Calculated properties

- AlB3N3P (space group Cm, #8): MACE-MPA-0+D3(BJ) (machine-learned potential) volume 11 Å³/atom
- 1T-SnSSe, +1% isotropic strain within the (0001) plane: PET-OMAD-S+D3(BJ) (machine-learned potential) volume 22 Å³/atom
- ordered Sn0.25Ge0.75 (space group P3m1, #156), under uniaxial strain of -1.2% in the [0001] direction: GFN1-xTB (tight binding) volume 26 Å³/atom
- CoPd2NiGe4 (space group Pm), -1% biaxial strain in the (001) plane: MACE-MPA-0 (machine-learned potential) volume 15 Å³/atom
- ordered Si0.5Ge0.5 (space group P-3m1, #164): Tersoff (force field) volume 21 Å³/atom
- GeSc2Te4 (space group R-3m, #166): DFT (LDA) volume 28 Å³/atom
- Ca3La3Sn2 (space group Pmmm, #47), -1.5% isotropic strain within the (001) plane: DFT-PBEsol volume 30 Å³/atom
- NaBiSSe (space group I41md, #109), -1% isotropic strain within the (110) plane: PET-OMAD-S+D3(BJ) (machine-learned potential) volume 23 Å³/atom
- SrPbHfTiO6 (space group I-4), +1% biaxial strain in the (100) plane: DFT-PBE volume 13 Å³/atom
- FeNiAsBr (space group P3m1): DFT-PBEsol volume 16 Å³/atom
- ordered Ti0.5Zr0.5C (space group P4/mmm, #123): DFT (LDA) volume 11 Å³/atom
- CaRhO3 (space group Cmcm): DFT-PBEsol volume 11 Å³/atom
- ordered Ga0.5Al0.5As0.5Sb0.5 (space group R3m, #160), at 1 GPa: PET-MAD-S 1.6 (machine-learned potential) volume 25 Å³/atom
- Cu3CdNiSe4 (space group P-43m): SevenNet-0 (machine-learned potential) volume 21 Å³/atom
- Sn5SiGe6 (space group P31m, #157): GFN1-xTB (tight binding) volume 27 Å³/atom
- Ru3Co (space group Pmm2, #25): PET-OMat-S (machine-learned potential) volume 13 Å³/atom